When tetragonal ZrO2 in P42/nmc with Gd at 12.5% and Si at 6.25% of the cation sites and O vacancies at 3.12% of the O sites for charge neutrality (zero pressure, one Zr26Gd4Si2O62 SQS) is calculated with LDA (remark: not checked against measurements; the tetragonal cell is distorted, and is tetragonal only on average), the tr(ε_∞)/3 is 5.27.
We ran rev-vdW-DF2//r2SCAN+rVV10 on the reaction OctPO3H2 → C8H18O3P* + H* (by C-H scission; OctPO3H2 = octylphosphonic acid) on bare Cu(111) (1.48 nm² cell) (remark: r2SCAN+rVV10 missed its lab check on barriers; crowded by its periodic images) and found that its activation barrier relative to the adsorbed state is 1.69 eV and its ΔE‡ relative to the separated reactants is 0.26 eV.
When the gas-phase ion-pair formation e⁻ + GaH(NH2) → Ga(NH2)⁺ + H⁻ + e⁻ is calculated with PBE0-D3(BJ)//ωB97X-D3(BJ) (remark: not checked against measurements), the thermochemical reaction threshold ΔE(0 K) is 9.16 eV.
When a H(i) center in wurtzite aluminum nitride (spin state with total moment 1 μB for defect charge 0 and 0 μB for defect charge -1) is calculated with r2SCAN + one-dimensional multiphonon theory with HSE06 coupling (remark: one charge is never the lowest (negative U); other routes probably dominate; such values missed their lab check badly, and real capture can be far faster), the direct nonradiative multiphonon hole capture cross section at T = 300 K, initial charge state -1 is 8.5e-18 cm².
When Si–Ge bond cleavage in SiH2(OH)-Ge(SiH3)3 (a cluster model of SiGe) by F⁻ in aqueous solution (1 M etchant, 3 more waters treated explicitly, associative channel) is calculated with ωB97M-V/C-PCM//B3LYP-D4 (remark: this method missed its lab check), the free energy of the pre-reaction complex with respect to the isolated reactants at 25 °C is 19.2 kJ/mol, the free energy of the Si–F bond-forming transition state TS1 relative to the isolated reactants at 25 °C is 36.2 kJ/mol, the ΔG of the first intermediate (adduct) vs. separated reactants at 25 °C is 11.8 kJ/mol, the ΔG_TS2 relative to the free reactants (Si-Ge breaking, T = 25 °C) is 45.1 kJ/mol, the Gibbs free energy of the second intermediate (bond cleaved, new group on the central atom) relative to the separated reactants at 25 °C is -17.8 kJ/mol and the relative Gibbs energy of the third transition state (hydrogen transfer, 25 °C, separated reactants = 0) is 9.1 kJ/mol.
We ran ωB97M-V/SMD//B3LYP-D4 on Si-N bond breaking in silicon nitride (modeled by the cluster Si(OH)3-N(SiH3)2) by an aqueous etchant of HF plus HCl (3 additional explicit water molecules, 1 M preassociated etchant, associative pathway) (remark: this method missed its lab check) and found that its electronic energy of the reactant complex relative to the isolated reactants is -49.4 kJ/mol, its E_elec rel. to isolated reactants (TS1, Si-F formation/H transfer) is -23.1 kJ/mol, its ΔE_el(separated reactants → intermediate adduct) is -89.9 kJ/mol, its TS2 electronic energy (Si-N bond breaks, vs. free reactants) is -84.4 kJ/mol and its electronic energy of the product complex relative to the isolated reactants is -113.8 kJ/mol.
We ran r2SCAN on HSE06 geometries on a Ti(i) center in monoclinic hafnium oxide (charge +1, spin 1/2, about Ci symmetry, nucleus: Ti with 6 O at 2.02 to 2.52 Å and 2 Hf at 2.51 Å, part of the defect and with the most spin) (remark: transition-metal guests' couplings missed their lab check; much of the isotropic part may be the PAW potential's error; the orbital term is left out, and may be large; in a test radical the isotropic part was over 25% off the all-electron value) and found that its isotropic part of the ⁴⁷Ti hyperfine tensor is -8.65 MHz.
When ZrO2:(Sc,Ta) in the polar Pca2₁ phase, on 12.5% and 12.5% of cation sites respectively (σ = 0, Zr24Sc4Ta4O64 SQS (one configuration), homogeneous P reversal through P4_2/nmc) is calculated with HSE06 on r2SCAN+rVV10 geometries (remark: not checked against measurements), the polarisation switching barrier is 50.5 meV per formula unit.
We ran transition-state theory on rev-vdW-DF2//r2SCAN+rVV10 on the reaction O-TaCl4* + GeH4 → O-TaHCl3* + GeH3Cl (ligand swap with a co-reactant; following O-H* + TaCl5 → O-TaCl4* + HCl; the grafted Ta is bonded to one O and one OH of the surface) on alpha-cristobalite SiO2 (101) surface, single silanol coverage 4.9 /nm² (surface supercell of 1.63 nm²) (remark: not checked against measurements; the products lie above the transition state) and found that its log10 of the reaction rate per free site in s⁻¹ from the gas at 1 Torr and 100 °C is -8.9, its log10 of the reaction rate per free site in s⁻¹ from the gas at 1 Torr and 200 °C is -6.4, its log10 of the reaction rate per free site in s⁻¹ from the gas at 1 Torr and 300 °C is -4.7, its log10 of the reaction rate per free site in s⁻¹ from the gas at 1 Torr and 400 °C is -3.5, its log10 of the rate coefficient in s⁻¹ for crossing the barrier out of the adsorbed state at 100 °C is -2.6 and its log10 of the rate coefficient in s⁻¹ for crossing the barrier out of the adsorbed state at 200 °C is 0.5.
We ran PBE0-D3(BJ)//ωB97X-D3(BJ) on dissociative electron attachment to gas-phase SiCl3(NSi2H6) yielding SiCl2(NSi2H6)⁻ + Cl (remark: not checked against measurements) and found that its thermochemical reaction threshold ΔE(0 K) is 2.15 eV.
We ran RPBE on rescaled r2SCAN geometries on a free-standing 0.44 nm thick (100) film of Ru2Si (space group Pnma) (10 atomic layers, both faces Ru-terminated and cut 0.18 Å above the next Si layer, 300 K, current along [010]) (remark: not checked against measurements; functionals differ widely on its moments) and found that its ballistic conductance per unit width is 4.92 G₀/nm, its Sharvin conductance per unit cross section G_Sh/A is 0.859 ×10¹⁵ S/m², its (G_bal/A)/(G_bal/A)_bulk is 1.16, its conductivity relative to bulk at the same constant relaxation time is 0.893 and its majority-spin fraction of the ballistic conductance is 46 %.
When an O atom (neighbours Zn at 1.98 Å (which has 4 O), In at 2.07 Å (4 O), Zn at 2.09 Å (4 O), Zn at 2.13 Å (4 O); 2.54 Å from the defect) at an O vacancy (charge +2; the missing O was bonded to 2 In and 2 Zn; nearest metals In at 2.5 Å, Zn at 2.6 Å, Zn at 2.6 Å, Zn at 2.6 Å and In at 2.7 Å) in amorphous In-Ga-Zn-O (In:Ga:Zn = 5:1:6) (1 eV smearing, energy calibration from the experimental ZnO peak position) is calculated with LAK with a full core hole on r2SCAN geometries (remark: such values missed their lab check; a learned potential made the glass), the oxygen K-edge photoabsorption onset (defined by σ reaching 0.25 Mb) is 530.74 eV, the absorption-weighted mean photon energy ⟨E⟩ at the O K edge from 528 to 548 eV is 538.56 eV, the photon energy of the 1st of 5 absorption maxima at the oxygen K edge is 533.1 eV, the photon energy of O K-edge absorption peak 2 of 5 is 534.7 eV, the hν at O K-edge XAS peak 3 of 5 is 537.4 eV and the energy of the 4th of 5 peaks in the oxygen K-edge X-ray absorption spectrum is 539.3 eV.